Calculated properties

Task: estimate the DFT-PBEsol result for YRuGa₅ (No. 123).
Answer: computed band gap 0.00 eV

Task: estimate the HSE06+D3(BJ) result for Zr₃S₃Se₂Te (No. 8).
Answer: computed band gap 0.51 eV

Q: What does DFT-HSE06 give for Zr₂TiMoN₄ (No. 139)?
A: The computed band gap is 0.00 eV.

Q: What does DFT-HSE06 give for CaNi₃ (No. 166)?
A: The computed band gap is 0.00 eV.

Q: What does optB86b-vdW give for LiIn₃As₂Te₂ (No. 115)?
A: The computed band gap is 0.30 eV.

Q: What does DFT-PBEsol give for B2CO (I-42d) (at 5 GPa)?
A: The computed band gap is 2.84 eV.

Task: estimate the HISS result for In₂GeTe (No. 122) ((001) in-plane biaxial strain of +1.6%, no out-of-plane cell relaxation).
Answer: computed band gap 0.62 eV

Task: estimate the HSEsol result for MnPt5 (P2/m).
Answer: computed band gap 0.00 eV

Task: estimate the DFT-HSE06 result for InAl3N4 (Amm2) (-2.4% uniaxial strain along [100]).
Answer: computed band gap 3.09 eV

Q: What does DFT-HSE06 give for InMnGaF₆ (No. 149) ((0001) biaxial strain, ε = +1.5%) (remark: doubtful: two programs disagree under PBEsol)?
A: The computed band gap is 4.52 eV.

Task: estimate the DFT-HSE06 result for LuLiSSe (No. 166).
Answer: computed band gap 3.01 eV

Task: estimate the DFT (LDA) result for RbAuC₂ (No. 131) (remark: doubtful: it relaxed to a cell whose proportions differ from the given one's by over 8%).
Answer: computed band gap 1.62 eV

Q: What does DD-RSH-CAM give for Na₂BeGeSe₃S (No. 1) ((001) biaxial strain, ε = -1.5%)?
A: The computed band gap is 3.82 eV.

Q: What does r2SCAN+D3(BJ) give for Nb₂S₅ (No. 15)?
A: The computed band gap is 0.37 eV.

Q: What does DFT-HSE06 give for WPt₂Cu (No. 123) ((100) biaxial strain, ε = +0.75%)?
A: The computed band gap is 0.00 eV.

Experiment gives unstrained C (diamond, Fd-3m) a band gap of 5.5 eV (298 K).
Q: What does HSE12s give for C (Fd-3m) (+2.4% uniaxial strain along [111], other dimensions held)?
A: The computed band gap is 5.27 eV.

Q: What does GW (G0W0@r2SCAN) give for ordered W₀.₂₅Mo₀.₇₅S₀.₂₅Se₁.₇₅ (No. 156) (pressurized to 1.5 GPa)?
A: The computed band gap is 0.98 eV.

Task: estimate the DFT (LDA) result for ordered CsSnCl₂.₅I₀.₅ (No. 38).
Answer: computed band gap 0.62 eV

Q: What does GW (G0W0@r2SCAN) give for SnSi2 (I-4m2) (-2% biaxial strain in the (001) plane)?
A: The computed band gap is 0.67 eV.

Q: What does DFT (LDA) give for ordered Ba₀.₅Ca₀.₅HN (No. 109)?
A: The computed band gap is 1.31 eV.

Q: What does LAK give for CdPbS2 (P4/mmm)?
A: The computed band gap is 0.00 eV.

Q: What does DFT-HSE06 give for Y₆C₃Se₂S (No. 12) ((001) biaxial strain, ε = +1.5%)?
A: The computed band gap is 0.50 eV.

Q: What does DFT (LDA) give for ordered CdS₀.₅Se₀.₅ (No. 115) ((110) biaxial strain, ε = +4.5%)?
A: The computed band gap is 0.37 eV.

Task: estimate the DFT-r2SCAN result for Cs₂NaRhCl₆ (No. 225).
Answer: computed band gap 1.71 eV

Task: estimate the DFT-r2SCAN result for Pb₄HgTeSe₄ (No. 87).
Answer: computed band gap 0.00 eV

Task: estimate the rVV10 result for InAlSe2Te (Cm) (-0.8% biaxial strain in the (001) plane).
Answer: computed band gap 0.00 eV

In experiments on MgSe (zinc blende, F-43m), the band gap is 4.05 eV (300 K).
Task: estimate the DD-RSH-CAM result for wurtzite MgSe (P63mc).
Answer: computed band gap 4.30 eV

Task: estimate the r2SCANh result for CsAgSe (No. 129).
Answer: computed band gap 1.73 eV

As measured, Ga2O3 (β, C2/m) has a band gap of 4.7 eV.
Q: What does r2SCANh give for Ga₂O₃ (No. 148)?
A: The computed band gap is 4.34 eV.

Q: What does B1WC give for ordered Mg₀.₄Cd₀.₆Se (No. 160)?
A: The computed band gap is 1.98 eV.

Q: What does r2SCAN0 give for Al₃VO₄Cl₄ (No. 42) (in the unit cell of Sc₃VO₄Cl₄)?
A: The computed band gap is 4.60 eV.

Task: estimate the HSE12 result for PdAuIn₂ (No. 123) (pressurized to 10 GPa).
Answer: computed band gap 0.00 eV